Formula; Symmetry; Case; Method; Remark; Result
BaP2Pd4Sn; P4/mmm; neutral P-on-Pd antisite, 32-atom cell, chemical potentials of the pure elements; PBEsol; -; formation energy E_f 0.77 eV
IrZnIn2; P63/mmc; (11-20) surface, 11.1 Å film; r2SCAN; -; E_vac − EF 4.45 eV
Sr2TeH2; I4/mmm; (100) surface, 8.2 Å film; r2SCAN+D3(BJ)-ATM+SOC; doubtful: it includes the strain energy of another functional's geometry; E_surf 0.93 J m⁻²
Mo4Zr(100) surface; I4/m; thickness t = 7.2 Å; SG4; -; E_vac − EF 4.27 eV
Ba4CuIrZn2(11-20) surface; P-6m2; thickness t = 11.1 Å; GAM; -; average DOS within approximately ±0.2 eV of the Fermi level 0.693 states/eV per atom
MgZnS2; Pmn21; Al substituting for Zn, 1 in 16; PBEsol; -; "theoretical largest spacing between adjacent energy levels near the Fermi level 2.574 eV; theoretical E_LUMO − E_HOMO 0.000 eV"
Ge2O10Sb3; C2/m; -; r2SCAN; -; average distance from Ge to its 6 nearest neighbors 1.946 Å
InSbSnS; R3m; (11-20) surface, 9.5 Å film; HISS+SOC; -; theoretical Eg 1.28 eV
InPd2Ti; P6_3/mmc; -; PET-MAD-S 1.6 (machine-learned potential); -; cell volume per atom 17.2 Å³ per atom
IrPdTa10; P-1; -; SevenNet-0 (machine-learned potential); -; enthalpy of formation -0.21 eV/atom
CTaZr(110) surface; C2/m; thickness t = 12.1 Å; r2SCAN+SOC; -; average DOS within approximately ±0.2 eV of the Fermi level 0.662 states/eV per atom
PtRh3(100) surface; I4/mmm; thickness t = 5.7 Å; r2SCAN+D3(BJ)-ATM; -; average DOS within approximately ±0.2 eV of the Fermi level 1.583 states/eV per atom
LaCoC; P21/c; -; LDA; doubtful: it includes the strain energy of another functional's geometry; enthalpy of formation -0.19 eV/atom
La2PTe(11-20) surface; R3m; thickness t = 17.0 Å; HSE06; -; theoretical Eg 0.00 eV
Ag2Zn2TeO6; C2/m; (010) surface, 13.8 Å film; LDA; doubtful: it includes the strain energy of another functional's geometry; E_surf 0.79 J m⁻²
C8Si7Ta; Cm; neutral Si vacancy (site 6 of 7), cell size N_atoms = 32; MS0; -; average DOS within approximately ±0.4 eV of the Fermi level 0.155 states/eV per atom
Mo3O8Zn2; P6_3mc; Sn dopant on a Mo site, 1/6 substitution; HSE06; doubtful: the cells may differ in a second way, such as a distortion that only some of them made, so their differences needn't come from the stated change; energy of substitution 2.23 eV
D03 Fe3Ga; -; Pd dopant on a Fe site (next to 8 Fe), 1/24 substitution; MACE-MPA-0 (machine-learned potential); -; energy of substitution 0.57 eV
GaGePt(110) surface; F-43m; thickness t = 6.3 Å; LDA; doubtful; average DOS within approximately ±0.2 eV of the Fermi level 0.341 states/eV per atom
Cu3GeMg2; P6_3/mmc; Li dopant on a Mg site, 1/12 substitution; SCAN+rVV10; -; average DOS within approximately ±0.4 eV of the Fermi level 0.206 states/eV per atom
WSnS4; Pmmn; -; LDA; doubtful: it relaxed to a cell whose proportions differ from the given one's by over 8%; cell volume per atom 19.7 Å³ per atom
IrO6Ru2; -; (0001) thin film, roughly 8 Å in thickness, corresponding to a {111} face of the cubic parent; rMS-RPBEl; -; average DOS within approximately ±0.2 eV of the Fermi level 0.283 states/eV per atom
Li2Na2PbSb2; -; (10-11) thin film, ~8 Å thick, indexed on the ordered crystal's axes; HSEsol; -; conduction band minimum below the vacuum level 3.22 eV
NbPt7; C2/m; neutral Nb-on-Pt antisite (next to 3 Nb and 9 Pt), cell size N_atoms = 32; OFR2; -; average DOS within approximately ±0.4 eV of the Fermi level 0.731 states/eV per atom